Calculated properties

According to HISS, tetragonal ZnMnSrSb (space group P4/nmm) (remark: not the ground state; doubtful: it relaxed to a cell whose proportions differ from the given one's by over 8%) has a computed band gap of 0.00 eV. At the MS0 level, rhombohedral Zn2Hg2BeSe5 (space group R3m) (remark: doubtful: the gap is so narrow that the bands may be inverted) shows an electron effective mass m* of 0.05 m_0. According to PBEsol, monoclinic In2TlCsICl3 (space group Pm) has an electron effective mass m* of 0.52 m_0. At the SCAN level, cubic Co2NbSi (space group Fm-3m) shows an E_f of -0.40 eV/atom. According to PET-OMat-S (machine-learned potential), rhombohedral CrTa3Zr2 (space group R-3m) has a lowest zone-center optical phonon frequency (negative if imaginary) of 88.76 cm-1. At the HSE06+BSE level, cubic YKRb2F6 shows an Eb (lowest direct exciton) of 1.613 eV, a lowest bright exciton energy of 6.770 eV, an optical absorption threshold at 10 per micron of 6.571 eV, a reflectivity at 589 nm of 3.656 % and a n(589 nm) of 1.473. At the r2SCAN-L level, tetragonal Zn3Mn2Zr (space group P4/mmm) shows a density of states within about 0.4 eV of the Fermi energy of 0.587 states/eV per atom and a largest on-site spin moment of 3.499 μ_B. According to HSE06, orthorhombic Ca2Cu4SiGeS8 (space group Amm2) has a computed Eg^dir of 2.655 eV.